Relaxed structures from a DFT study of randomly placed In atoms on Al sites in NiAl (Pm-3m); 25.0 per 100 lattice sites, or 50% of the Al sites

They can include metastable forms, forms that only their symmetry keeps from distorting, and reference structures, such as a clean host or a free molecule. Many lattices were held, and may come from another functional. Learned potentials proposed many of the starting structures, and made any amorphous part.

A periodic cell (53 Al, 53 In and 106 Ni atoms), relaxed in PBEsol with the lattice free:
212
Lattice="0.0213 -11.9726 5.9811 3.0125 -5.9778 -11.9346 15.0448 2.9666 2.9906" pbc="T T T"
In 4.48 -7.506 -10.449
In 10.464 -4.528 -10.432
Ni 3.008 -11.88 -8.875
Ni 5.937 -9.018 -8.903
Ni 8.86 -6.158 -8.941
Ni 3.026 -9.083 -8.805
Ni 5.964 -6.128 -8.785
Ni 11.954 -5.933 -8.822
Ni 3.112 -6.045 -8.696
Al 4.446 -13.418 -7.486
In 13.632 -4.508 -7.486
Al 4.462 -10.475 -7.443
Al 10.479 -10.523 -7.367
In 7.51 -10.449 -7.386
In 10.46 -7.555 -7.418
Al 4.483 -7.53 -7.414
Al 7.44 -7.53 -7.45
In 13.636 -7.511 -7.415
Al 4.54 -4.468 -7.41
In 7.505 -4.514 -7.44
Al 10.486 -4.472 -7.446
In 16.635 -4.514 -7.425
Ni 2.995 -14.87 -6.112
Ni 5.888 -14.894 -6.1
Ni 5.858 -12.005 -6.078
Ni 2.96 -11.997 -6.012
Ni 2.989 -8.947 -5.98
Ni 5.842 -8.904 -6.047
Ni 3.115 -6.052 -5.974
Ni 5.894 -6.018 -5.98
Ni 9.044 -5.963 -5.974
Ni 11.918 -5.997 -5.996
Ni 12.125 -2.983 -5.977
Ni 3.202 -2.934 -5.994
Ni 9.153 -12.017 -5.852
Ni 11.883 -11.944 -5.89
Ni 15.319 -9.021 -5.904
Ni 5.987 -2.987 -5.92
Ni 8.886 -2.991 -5.918
Ni 9.176 -9.094 -5.832
Ni 11.915 -9.146 -5.839
Ni 15.341 -6.136 -5.841
Ni 15.082 -3.024 -5.837
Al 4.526 -4.489 -4.561
In 7.451 -16.441 -4.463
Al 7.502 -13.469 -4.453
In 13.612 -13.424 -4.464
In 4.475 -10.486 -4.451
Al 16.634 -10.45 -4.471
In 13.592 -7.557 -4.467
In 7.536 -7.486 -4.523
Al 10.542 -7.518 -4.455
Al 4.494 -7.445 -4.533
In 13.584 -4.594 -4.461
In 1.493 -4.51 -4.494
Al 7.507 -4.52 -4.476
In 10.538 -4.469 -4.48
In 10.526 -1.475 -4.457
Al 13.57 -1.511 -4.482
In 4.505 -16.455 -4.411
In 4.511 -13.47 -4.438
Al 10.548 -13.406 -4.397
In 7.462 -10.496 -4.422
Al 10.52 -10.535 -4.417
Al 13.623 -10.456 -4.438
Al 16.653 -7.549 -4.394
Al 16.629 -4.529 -4.415
In 16.582 -1.472 -4.445
Ni 3.091 -6.037 -3.171
Ni 6.054 -3.099 -3.182
Ni 15.335 -15.002 -3.148
Ni 12.096 -11.829 -3.093
Ni 11.97 -9.055 -3.073
Ni 3.012 -8.805 -3.119
Ni 5.955 -5.924 -3.119
Ni 2.984 -3.015 -3.067
Ni 9.002 -14.815 -2.982
Ni 8.977 -12.086 -3.033
Ni 15.169 -11.782 -3.021
Ni 15.239 -9.088 -2.966
Ni 9.208 -8.943 -3.012
Ni 5.82 -8.765 -2.971
Ni 15.351 -6.051 -2.967
Ni 8.951 -3.105 -2.953
Ni 15.046 -3.007 -3.019
Ni 11.914 -14.999 -2.949
Ni 2.879 -12.115 -2.931
Ni 11.866 -6.127 -2.943
Ni 9.11 -5.958 -2.934
Ni 12.116 -2.873 -2.918
Ni 3.038 -14.826 -2.796
Ni 6.066 -14.838 -2.817
Ni 6.141 -12.178 -2.825
Al 7.494 -4.517 -1.559
Al 10.626 -4.467 -1.565
Al 16.597 -4.506 -1.555
In 13.622 -13.434 -1.504
In 16.618 -13.431 -1.476
In 4.508 -10.481 -1.489
Al 13.611 -10.474 -1.52
Al 16.57 -10.481 -1.461
In 1.539 -10.441 -1.494
In 13.582 -7.571 -1.504
Al 10.546 -7.523 -1.492
Al 16.602 -7.548 -1.483
In 1.519 -7.397 -1.521
Al 4.47 -7.386 -1.509
In 7.518 -7.439 -1.497
Al 1.502 -4.489 -1.486
In 4.466 -4.508 -1.548
In 13.592 -4.539 -1.516
Al 1.436 -1.586 -1.519
In 4.45 -1.551 -1.53
In 7.472 -1.558 -1.524
Al 10.601 -1.544 -1.539
Al 13.575 -1.507 -1.519
Al 4.583 -13.498 -1.432
Al 7.552 -13.49 -1.398
In 10.544 -13.436 -1.428
In 10.579 -10.509 -1.426
In 7.49 -10.438 -1.44
Ni 9.173 -5.854 -0.249
Ni 9.161 -3.088 -0.248
Ni 2.829 -0.027 -0.152
Ni 3.114 -12.187 -0.055
Ni 12.041 -6.011 -0.063
Ni 15.135 -6.006 -0.066
Ni 12.117 -2.95 -0.097
Ni 9.162 -0.156 -0.121
Ni 15.09 -9.103 0
Ni 14.968 -2.944 0.034
Ni 12.149 -0.184 -0.011
Ni 6.073 -12.152 0.074
Ni 12.252 -11.869 0.139
Ni 15.032 -11.821 0.054
Ni 9.085 -9.096 0.111
Ni 12.169 -9.089 0.106
Ni 5.862 -8.763 0.054
Ni 3.177 -8.747 0.056
Ni 3.018 -5.897 0.139
Ni 5.852 -5.938 0.051
Ni 2.903 -3.133 0.076
Ni 5.825 -3.061 0.145
Ni 5.836 -0.195 0.146
Ni 15.003 -0.145 0.133
Ni 8.857 -11.978 0.167
In 7.552 -4.495 1.44
In 1.477 -13.495 1.456
Al 4.555 -13.526 1.496
Al 7.524 -13.545 1.495
In 1.485 -10.466 1.465
In 4.495 -10.491 1.504
Al 7.495 -10.467 1.503
Al 10.595 -10.496 1.526
Al 13.595 -10.458 1.499
Al 16.521 -10.495 1.527
In 10.581 -7.477 1.488
Al 13.58 -7.466 1.452
In 1.445 -7.442 1.494
In 7.574 -7.43 1.479
Al 1.442 -4.485 1.521
In 10.608 -4.504 1.52
Al 13.585 -4.503 1.472
In 7.556 -1.565 1.496
In 10.562 -1.566 1.537
Al 13.577 -1.579 1.463
Al 13.629 1.403 1.47
In 10.58 1.484 1.455
Al 4.489 -7.362 1.559
Al 4.419 -4.496 1.565
Al 4.38 -1.583 1.554
Ni 6.103 -12.066 2.782
Ni 12.176 -12.048 2.948
Ni 14.915 -11.985 2.872
Ni 8.985 -11.913 2.886
Ni 8.993 -9.053 2.919
Ni 12.212 -8.966 2.894
Ni 14.934 -8.963 2.871
Ni 6.062 -8.896 2.912
Ni 5.86 -3.021 2.947
Ni 15.062 -0.17 2.869
Ni 12.306 -0.125 2.927
Ni 12.296 -5.974 2.994
Ni 14.876 -6.011 2.956
Ni 2.884 -5.884 2.99
Ni 6.048 -5.943 3.002
Ni 12.313 -3.01 3.018
Ni 14.984 -2.914 2.955
Ni 2.843 -12.03 3.077
Ni 2.892 -8.92 3.063
Ni 8.896 -5.935 3.217
Ni 8.982 -3.146 3.162
In 4.52 -10.484 4.479
In 7.48 -10.482 4.506
In 10.595 -10.485 4.455
In 13.584 -10.488 4.527
Al 1.466 -10.424 4.466
In 10.602 -7.494 4.5
Al 13.601 -7.457 4.497
In 4.517 -7.448 4.484
Al 7.502 -7.443 4.51
Al 13.624 -4.483 4.496
Al 13.661 -1.549 4.512
In 10.635 -4.524 4.592
Ni 8.861 -8.805 6.009
Ni 12.316 -5.928 6.032
Ni 12.325 -8.866 6.08
Ni 15.049 -8.946 6.123
Ni 6.102 -8.757 6.091
Ni 15.008 -5.976 6.06
Al 13.643 -7.42 7.469
Ni 15.09 -8.987 8.742

A periodic cell (53 Al, 53 In and 106 Ni atoms), relaxed in PBEsol with the lattice free:
212
Lattice="-3.0053 6.0049 -11.9559 2.9923 -11.9754 -5.9575 -15.0404 -3.0128 -0.0017" pbc="T T T"
Ni -0.043 -5.887 -17.849
In -10.533 -7.475 -16.471
In -7.552 -7.491 -16.499
Al -4.547 -7.515 -16.484
In -4.607 -4.531 -16.478
In -13.445 -7.48 -16.444
Al -1.542 -4.471 -16.424
Ni -0.087 -5.91 -15.054
Ni -6.17 -3.041 -15.077
Ni -9.003 -2.86 -15.092
Ni -15.05 -2.893 -14.973
Ni -11.908 -2.868 -14.979
Ni -5.917 -6.088 -14.935
Ni -15.02 -5.983 -14.93
Ni -9.069 -6.039 -14.887
Ni -3.185 -6.037 -14.905
Ni -3.047 -3.149 -14.919
Ni -9.128 -9.061 -14.817
Ni -11.852 -9.02 -14.72
Ni -11.994 -5.981 -14.735
Al -4.57 -7.496 -13.456
In -7.503 -4.528 -13.478
Al -16.525 -1.514 -13.46
Al -10.472 -1.483 -13.5
In -4.556 -1.493 -13.457
Al -7.552 1.541 -13.489
Al -4.598 1.528 -13.463
In -13.546 -10.534 -13.434
Al -10.497 -10.515 -13.356
In -13.522 -7.499 -13.379
Al -10.495 -7.508 -13.368
In -7.504 -7.531 -13.428
In -1.515 -7.528 -13.441
Al -13.551 -4.487 -13.391
Al -4.58 -4.542 -13.437
In -1.508 -4.545 -13.387
In -10.499 -4.431 -13.377
In -13.483 -1.543 -13.428
In -7.531 -1.47 -13.425
In -1.509 -1.452 -13.42
Ni -14.847 3 -12.228
Ni -12.067 3.003 -12.191
Ni -3.175 -8.84 -11.956
Ni -3.219 -6.054 -11.985
Ni -3.071 -3.14 -11.98
Ni -11.97 0.009 -12.024
Ni -6.099 0.215 -11.97
Ni -3.061 0.229 -12.005
Ni -2.991 2.809 -11.984
Ni -8.949 2.997 -12.003
Ni -6.163 2.953 -12.012
Ni -12.028 -9.053 -11.908
Ni -8.977 -8.992 -11.886
Ni -12.122 -5.872 -11.861
Ni -14.969 -2.967 -11.872
Ni -15.062 -0.166 -11.949
Ni -8.965 0.099 -11.904
Ni 0.053 -9.016 -11.832
Ni -6.01 -8.838 -11.756
Ni -5.978 -6.085 -11.848
Ni -14.947 -5.972 -11.813
Ni -8.973 -5.998 -11.83
Ni -12.115 -3.093 -11.846
Ni -8.93 -3.055 -11.795
Ni -6.122 -3.089 -11.849
Ni 0.097 -5.912 -11.726
In -13.513 1.494 -10.564
In -10.545 -7.481 -10.451
Al -7.526 -4.576 -10.453
Al -16.537 -1.523 -10.499
Al -13.504 -1.541 -10.454
In -10.525 -1.491 -10.507
In -4.559 -1.462 -10.498
Al -7.543 -1.438 -10.487
In -16.524 1.462 -10.472
Al -10.517 1.542 -10.502
Al -4.591 1.542 -10.542
Al -7.526 1.561 -10.549
In -4.584 4.491 -10.515
Al -13.564 -10.5 -10.441
In -10.482 -10.495 -10.376
In -4.54 -10.477 -10.365
Al -7.468 -10.447 -10.377
Al -7.518 -7.494 -10.381
Al -13.532 -7.427 -10.405
In -1.566 -7.443 -10.422
Al -13.565 -4.489 -10.444
Al -10.498 -4.515 -10.438
In -4.528 -4.512 -10.384
Al -1.501 -4.473 -10.42
In -1.568 -1.452 -10.44
Al -4.545 -7.465 -10.35
Ni -8.943 0.147 -9.199
Ni -12.112 -12.004 -9.067
Ni -12.17 -9.038 -9.054
Ni 0.013 -5.851 -9.056
Ni -12.039 -5.838 -9.074
Ni -12.001 -3.139 -9.08
Ni -9.012 -3.134 -9.088
Ni -14.987 -2.962 -9.08
Ni -6.244 -2.975 -9.125
Ni -14.925 -0.089 -9.061
Ni -6.064 0.155 -9.128
Ni -3.127 2.815 -9.076
Ni -8.914 2.998 -9.144
Ni 0.045 -9.012 -9.012
Ni -6.103 -6.123 -8.951
Ni -8.955 -5.948 -9.026
Ni -0.09 -3.018 -8.972
Ni -12.065 0.077 -9.041
Ni -3.132 0.182 -9.039
Ni -6.096 2.948 -9.043
Ni -6.036 -12.039 -8.907
Ni -8.85 -11.921 -8.93
Ni -8.803 -9.021 -8.879
Ni -6.049 -8.877 -8.88
Ni -3.002 -5.949 -8.86
Ni -2.82 -3.079 -8.86
Ni -3.179 -8.919 -8.774
In -10.502 -13.435 -7.532
Al -4.55 -10.483 -7.466
Al -1.62 -10.48 -7.473
In 1.445 -10.518 -7.467
Al -10.501 -10.442 -7.475
Al -7.417 -10.448 -7.515
In -10.507 -7.487 -7.51
In -10.504 -1.542 -7.492
In -7.561 -1.478 -7.458
In -4.506 -1.472 -7.509
Al -4.577 1.503 -7.491
In -1.508 1.469 -7.505
In -13.552 -10.457 -7.444
Al -7.494 -7.488 -7.427
Al -4.559 -7.452 -7.44
In -1.506 -7.464 -7.404
In -13.526 -7.435 -7.423
In -13.554 -4.48 -7.426
Al -10.522 -4.504 -7.444
In -7.562 -4.5 -7.41
In -4.597 -4.463 -7.42
Al -1.519 -4.483 -7.428
In -13.465 -1.491 -7.424
Al -1.504 -1.514 -7.435
In -10.478 1.451 -7.441
In -7.537 1.5 -7.43
Ni -5.953 -11.952 -6.187
Ni -8.923 -11.868 -6.238
Ni -3.083 -12.003 -6.139
Ni -0.208 -12.045 -6.056
Ni -8.927 -8.974 -6.074
Ni -12.024 -11.967 -5.963
Ni -3.211 -9.03 -6.039
Ni -5.966 -8.93 -6.047
Ni -3.053 0.036 -5.982
Ni -0.025 -9.109 -5.948
Ni -11.972 -8.922 -5.875
Ni -5.984 -6.154 -5.924
Ni -9.071 -6.057 -5.885
Ni -3.085 -5.89 -5.889
Ni -0.19 -3.095 -5.926
Ni -2.995 -3.038 -5.927
Ni -15.101 -2.92 -5.868
Ni -11.84 -5.997 -5.825
Ni -0.108 -5.757 -5.843
Ni -11.858 -3.028 -5.784
Ni -9.147 -2.973 -5.782
Ni -5.947 -2.848 -5.762
Ni -5.987 -0.119 -5.847
Ni -15.038 -0.041 -5.84
Ni -11.923 -0.039 -5.775
Ni -9.096 -0.112 -5.708
Al -4.563 -10.497 -4.561
In -10.453 -10.471 -4.452
In -7.461 -10.496 -4.526
Al -10.47 -7.517 -4.476
Al -7.513 -7.497 -4.528
Al -4.519 -7.487 -4.539
In 1.442 -7.464 -4.453
In -13.533 -4.541 -4.467
In -7.495 -4.494 -4.467
Al -4.543 -4.472 -4.451
Al -13.456 -1.507 -4.482
In -4.569 1.521 -4.467
Al -1.523 1.527 -4.488
Al -13.517 -7.475 -4.448
In -1.567 -7.461 -4.446
Al -10.473 -4.542 -4.421
Al -1.599 -4.451 -4.422
Al -10.525 -1.498 -4.378
Al -7.532 -1.517 -4.393
Al -4.51 -1.499 -4.417
In -1.572 -1.47 -4.446
Ni -5.954 -6.099 -3.096
Ni -15.015 -2.833 -3.146
Ni -11.944 -6.101 -3.041
Ni -9.035 -6.108 -3.045
Ni -3.107 -5.812 -3.023
Ni -0.037 -5.765 -2.963
Ni -0.015 -3.196 -2.964
Ni -3.155 -3.063 -2.975
Ni -11.856 -2.995 -3.014
Ni -9.108 -2.929 -2.987
Ni -5.918 -2.892 -2.989
Ni -6.02 -0.113 -2.894
Ni -3.214 -0.044 -2.912
Al -10.481 -4.55 -1.608
Al -10.46 -1.466 -1.566
Al -7.524 -1.52 -1.57
In -13.519 -4.548 -1.52
In -7.472 -4.517 -1.548
Al -4.575 -1.535 -1.488
In -1.509 -1.547 -1.515

A periodic cell (53 Al, 53 In and 106 Ni atoms), relaxed in PBEsol with the lattice free:
212
Lattice="-0.0087 -6.0025 11.9944 -8.9886 9.0121 6.0078 -11.947 -8.9887 -2.9824" pbc="T T T"
In -13.412 -7.491 -1.457
In -10.489 -7.485 -1.447
Ni -11.868 -9.231 -0.003
Ni -14.96 -5.987 0.029
Ni -9.166 -5.77 0.039
Ni -9.01 -2.956 -0.027
Ni -6.038 -2.91 0.002
Ni -11.926 -5.734 0.119
In -13.442 -7.485 1.543
In -10.497 -7.507 1.542
Al -13.527 -4.451 1.507
In -7.434 -4.489 1.532
In -16.485 -4.428 1.506
Al -10.469 -4.411 1.532
In -4.429 -1.569 1.503
In -13.488 -1.453 1.497
In -10.485 -1.505 1.547
Al -7.457 -1.512 1.465
Al -1.456 -1.514 1.539
Al -4.46 1.451 1.461
Al -4.451 -4.522 1.561
Ni -11.947 -5.823 2.932
Ni -12.048 -3.123 2.898
Ni -5.922 -0.07 2.908
Ni -8.86 -2.978 2.994
Ni -8.876 -0.066 2.983
Ni -3.055 -0.046 2.993
Ni -14.935 0.168 3.014
Ni -5.979 3.011 2.975
Ni -8.966 3.058 3.028
Ni -11.818 -9.172 3.144
Ni -9.059 -9.084 3.061
Ni -8.98 -5.96 3.124
Ni -15.051 -5.907 3.122
Ni -5.873 -3.104 3.113
Ni -3.065 -3.119 3.117
Ni -12.059 0.205 3.117
Ni -5.919 -5.951 3.162
Ni -17.953 -2.966 3.162
Ni -15.046 -3.039 3.155
Ni -17.93 -0.104 3.169
Al -13.43 -10.553 4.509
Al -10.46 -10.587 4.533
In -13.415 -7.515 4.503
Al -10.458 -7.519 4.485
Al -7.515 -7.447 4.478
Al -7.452 -4.519 4.513
Al -4.432 -4.539 4.517
Al -4.461 -1.558 4.535
Al -19.46 -1.523 4.544
In -4.517 1.45 4.543
In -16.496 1.548 4.535
Al -13.457 1.53 4.547
Al -10.463 1.506 4.534
In -7.487 1.511 4.542
In -13.409 4.524 4.529
In -10.416 4.477 4.54
Al -7.469 4.52 4.503
Al -16.506 -4.472 4.572
In -13.466 -4.477 4.63
In -10.428 -4.416 4.551
Al -16.505 -1.534 4.571
In -7.383 -1.51 4.588
In -1.52 -1.545 4.552
In -13.483 -1.441 4.56
In -10.469 -1.442 4.551
Ni -5.941 -5.959 5.828
Ni -11.962 -12.018 5.883
Ni -11.781 -9.065 5.91
Ni -9.103 -8.962 5.902
Ni -9.004 -6.143 5.857
Ni -5.846 -3.163 5.897
Ni -15.077 -8.863 5.969
Ni -15.111 -6.013 5.997
Ni -2.995 -3.155 6.01
Ni -17.995 -2.894 6.045
Ni -15.12 -2.941 6.044
Ni -17.995 -0.223 6.042
Ni -15.151 -0.085 6.045
Ni -11.933 2.862 6.016
Ni -14.811 3.035 6.031
Ni -11.782 6.145 6.01
Ni -9.017 6.155 6.024
Ni -9.084 8.881 6.031
Ni -11.833 -6.077 6.059
Ni -3.061 -0.066 6.108
Ni -11.808 0.148 6.089
Ni -9.035 2.849 6.065
Ni -5.978 3.016 6.134
Ni -11.907 -2.956 6.235
Ni -8.956 -2.787 6.212
Ni -8.977 0.073 6.224
Ni -6.043 0.09 6.246
In -13.472 -10.472 7.437
Al -10.465 -10.455 7.443
In -7.444 -4.496 7.446
Al -1.463 -4.478 7.433
Al -10.455 -7.568 7.473
In -13.451 -7.463 7.515
In -7.518 -7.479 7.498
Al -16.53 -7.437 7.5
In -4.448 -7.448 7.458
In -16.547 -4.503 7.517
Al -13.461 -4.508 7.525
Al -4.44 -4.526 7.491
In -4.523 -1.571 7.513
In -16.53 1.534 7.529
In -7.531 4.5 7.526
In -10.382 -4.562 7.573
Al -19.426 -1.555 7.581
Al -16.535 -1.509 7.556
In -13.493 -1.454 7.57
Al -10.454 -1.384 7.577
Al -7.479 -1.402 7.603
In -13.469 1.522 7.565
Al -10.415 1.54 7.589
Al -7.509 1.539 7.583
Al -4.557 1.549 7.551
In -10.494 4.508 7.572
Ni -11.894 -11.869 8.928
Ni -2.902 -3.18 8.922
Ni -15.018 -3.107 8.947
Ni -11.889 -3.042 8.949
Ni -9.133 -11.855 8.959
Ni -11.808 -8.961 9.007
Ni -9.12 -8.981 9.044
Ni -6.04 -8.92 9.037
Ni -15.102 -8.707 9.05
Ni -18.057 -5.981 9.046
Ni -15.057 -6.015 9.04
Ni -5.885 -5.928 9.038
Ni -2.883 -5.837 8.993
Ni -18.084 -3.03 9.041
Ni -6.019 -3.035 9.045
Ni -8.924 -2.806 8.966
Ni -8.916 0.113 9.015
Ni -6.099 0.135 9.036
Ni -11.823 0.206 9.049
Ni -6.032 2.923 9.003
Ni -11.843 -6.123 9.077
Ni -20.874 -3.043 9.076
Ni -15.07 0.126 9.122
Ni -8.962 2.964 9.133
Ni -8.907 6.056 9.099
Ni -9.11 -6.236 9.162
Ni -11.942 3.031 9.155
In -13.493 -10.439 10.444
Al -4.438 -4.537 10.434
In -7.485 -10.506 10.48
Al -10.511 -10.428 10.502
Al -10.513 -7.587 10.523
Al -13.457 -7.473 10.468
Al -7.491 -7.53 10.515
In -4.405 -7.49 10.457
Al -16.538 -7.394 10.457
Al -19.469 -4.495 10.478
Al -16.516 -4.517 10.496
In -13.447 -4.523 10.46
Al -10.455 -4.55 10.493
In -7.544 -4.539 10.455
Al -1.466 -4.518 10.464
In -16.475 -1.542 10.504
In -13.472 -1.475 10.51
In -4.509 -1.474 10.489
In -10.459 -1.442 10.489
Al -7.456 -1.438 10.454
Al -13.42 1.578 10.502
Al -10.43 1.603 10.504
Al -7.499 1.588 10.489
Al -10.433 4.5 10.549
Al -7.536 4.52 10.523
Ni -14.983 -8.815 11.838
Ni -11.927 -6.059 11.841
Ni -17.955 -5.932 11.827
Ni -14.984 0.225 11.834
Ni -9.003 -6.19 11.873
Ni -15.058 -5.955 11.916
Ni -2.884 -5.97 11.928
Ni -5.864 -3.185 11.907
Ni -3.044 -3.239 11.89
Ni -18.001 -3.095 11.947
Ni -9.043 -2.955 11.897
Ni -11.899 0.135 11.912
Ni -8.871 0.122 11.871
Ni -6.089 0.231 11.905
Ni -11.931 3.118 11.911
Ni -8.917 3.085 11.937
Ni -11.958 -9.011 11.985
Ni -5.964 -6.05 11.976
Ni -11.885 -3.066 12.001
Ni -15.031 -3.245 12.083
In -7.498 -1.491 13.391
In -4.515 -1.49 13.423
Al -7.506 1.586 13.442
In -16.482 -7.446 13.519
In -19.456 -4.502 13.517
Al -16.501 -4.526 13.497
Al -13.459 -4.529 13.476
In -10.445 -4.536 13.488
In -7.47 -4.535 13.456
In -16.475 -1.502 13.465
In -13.441 -1.494 13.472
Al -10.458 -1.506 13.469
In -10.409 1.548 13.458
Ni -6.088 0.113 14.835
Ni -14.887 -3.171 14.902
Ni -9.052 3.128 14.923
Ni -11.974 -3.12 15.004
Ni -11.779 -0.018 14.962
Ni -8.974 -0.043 14.98
In -7.513 1.511 16.458
Al -10.45 1.567 16.462
